Crystal, Case, Theory, Remark, Result
amorphous InZnO_x (In/Zn = 1/3), "O atom (bonded to 4 Zn; to 5 Zn without the defect; 1.77 Å from the defect) at an O vacancy holding two H (charge +2; as one H on metal and a hydroxyl; the missing O was bonded to 2 In and 2 Zn; nearest metals Zn at 1.8 Å, Zn at 2.3 Å, In at 2.5 Å, In at 2.6 Å and Zn at 2.8 Å)", DFT (r2SCAN), such values missed their lab check; a learned potential made the glass, C_Q(¹⁷O) -3.27 MHz; asymmetry parameter η of the electric field gradient tensor 0.76
amorphous InGaO_x (In/Ga = 1/1), "O atom (bonded to 4 In; 3.56 Å from the defect) at an O vacancy (charge +2; the missing O was bonded to 2 In and 1 Ga; nearest metals In at 2.1 Å, In at 2.4 Å, Ga at 2.6 Å, Ga at 3.6 Å and In at 3.7 Å)", LAK on r2SCAN geometries, such values missed their lab check; a learned potential made the glass; includes a lasting rearrangement of the glass, C_Q(¹⁷O) -2.69 MHz